Simulation summary

Compound  Symmetry  System  Theory  Remark  Result
homogeneous gas-phase protolytic reaction between Al(C₂H₅)(CH₃O)₂ and CH₃OH producing Al(CH₃O)₃ and C₂H₆  -  -  r2SCAN-D4//ωB97X-D3(BJ)  the same calculation in ωB97M-V missed its lab check on activation energies  H(TS) − H(separated reactants) at 298 K on the singlet (S = 0) surface -32.3 kJ mol⁻¹
amorphous SiO₂ (densified)  -  reaction Si-O + H2 → Si-H + H-O of one molecule with one Si-O bond, single typical site: bond length 1.63 Å, Si under attack with 4 O neighbors, departing O with 2 Si neighbors and a bond angle of 131°  PBE0-D3(BJ) on r2SCAN+rVV10 geometries  not checked against measurements; the glass is a bond-switching model  relative energy ΔE of the reactant complex (free gas + empty glass = 0) -0.03 eV
fluorine substituting for oxygen in amorphous indium gallium zinc oxide (In:Ga:Zn = 5:1:3)  -  host O site with Ga/Zn/In/In neighbours originally at 1.92/2.14/2.26/2.28 Å  HSE06  a learned potential made the glass; not checked against measurements; one site in one model; one of its charges may have a lower form  E_CBM - E(+/-) -0.92 eV
amorphous In-Zn mixed oxide with a molar In-to-Zn ratio of 2:1  -  O atom (of a hydroxyl; neighbours Zn at 2.02 Å (which has 4 O), Zn at 2.09 Å (4 O), In at 2.33 Å (6 O); H at 0.967 Å; 0.97 Å from the defect) at interstitial H (charge +1; as a hydroxyl; nearest metals Zn at 2.4 Å, Zn at 2.5 Å, Zn at 2.5 Å, In at 2.8 Å and Zn at 2.9 Å)  r2SCAN ΔSCF  a learned potential made the glass; without the cell's charged background, about 0.2 eV higher per unit of positive charge  O 1s core-level binding energy shift relative to the O average in the defect-free film 2.02 eV
α-Al2O3  R-3c  C on Al's site next to Zn on Al's site, charge +2, spin 1, about C1 symmetry, nucleus: Zn with 5 O at 1.92 to 2.12 Å, part of the defect, 1.96 Å from the atom with the most spin  DD-PBE0 on HSE06 geometries  the sign means little, as η is near 1  ⁶⁷Zn quadrupolar coupling constant C_Q -16.7 MHz
pristine Ru(0001)  -  band of the symmetric C-H stretch of CH3 bonded to three Ru (one mode per cell) at the reacting site after the step InMe3 → InMe2* + Me*, in-plane cell area of 1.0 nm²  rev-vdW-DF2  the product may have lower forms  average length of the stretching bonds 1.126 Å
an N dangling bond (backed by three Ga) with added H near the interface of HfO2 on GaN(0001)  -  1.3 Å into the GaN from interface 2, the N face, (000-1), of GaN against HfO2  r2SCAN  one site in one model; a lower structure may be missing; not checked against measurements  passivation energy ΔE_pass w.r.t. molecular H₂ at E_F − E_VBM = E_g/2 in GaN (< 0 if exothermic) -2.03 eV
Si–O bond cleavage in SiF₃-OSn(OH)₃ (tin silicate cluster model) by OH⁻ in aqueous solution  -  with 3 extra explicit water molecules and 1 M etchant, via an associative route  PBE0-D3(BJ)/SMD//B3LYP-D4  this method missed its lab check; the change with temperature is unreliable; the metal has fewer neighbors than in many solids, so may react far more easily than its film; the metal may hold too few waters; forms with a further bridge, which can be much lower, were left out  decadic logarithm of the Eyring–Polanyi rate per bond in s⁻¹ at 80 °C with etchant at 1 mol dm⁻³ 8.1
single Zr adatom at a close-packed step of fcc Co(100)  -  -  transition-state theory on r2SCAN+rVV10 with RPBE's prefactor  this method missed its lab check on barriers  hop frequency per pathway along the bottom of the step at 25 °C 3.7e+10 s⁻¹
AlN  -  As-on-Al substitution (As_Al), net spin moment: 1 μB for charge +1, 0 μB for charge 0  r2SCAN  one charge is never the lowest (negative U)  ΔQ in the one-dimensional configuration coordinate diagram (+1/0) 4.18 amu^½ Å; max. atomic displacement, +1/0 0.81 Å
clean gold (111) surface  -  ordered monolayer of the alkyne C8H6 (R-C≡CH → RCC* + ½ H2, R = phenyl), molecules packed at 4.58 per nm², 2 to a cell  rev-vdW-DF2  this kind of calculation missed its lab check; without the herringbone reconstruction  molecular layer thickness, taken as the vertical distance from the uncoated surface's top atom to the layer's top atom, H not counted 6.6 Å
monoclinic HfO₂  -  pair made of a Si-on-Hf substitution and a Nb-on-Hf substitution (Si_Hf–Nb_Hf), net spin moment: 1 μB for charge -2, 2 μB for charge -3  r2SCAN  may be a broken-symmetry spin state; the pair isn't bound at some charges; such barriers missed their lab check, and real ones can be far lower  classical barrier for electron capture at charge state -2 (configuration-coordinate diagram) 0.20 eV
cubic BAs  F-43m  interstitial Ar, in the growth that favours it most, with chemical potentials relative to the elements of 0 eV for Ar  r2SCAN with HSE06 band edges  a lower state may be missing; not converged with the cell's size; not checked against measurements  defect formation energy at the valence band maximum (q = 0) 11.29 eV; formation energy (E_F = E_g/2) 11.29 eV
Ni₂Al₃  P-3m1  Os-on-Ni substitution (Os_Ni)  PBEsol on r2SCAN geometries  not checked against measurements  dissolution energy of Os with elemental bulk Os and Ni as reference states 1.18 eV
TiO₂  I4₁/amd  anatase, [100] tension, other stress components zero  PBEsol  the same calculation in r2SCAN missed its lab check; in r2SCAN an instability sets in before the peak  tensile σ_ideal (first true-stress peak) 25.2 GPa
bare tetragonal SrTiO3(001), TiO2-ended  -  ordered monolayer of the carboxylic acid C13H26O2 (R-COOH → RCOO* + H*, R = dodecyl, H* on a surface anion)  rev-vdW-DF2  not checked against measurements; a small difference, which magnifies errors  differential reaction energy per molecule from 3.30 to 4.95 molecules/nm² (negative = favorable) -1.8 eV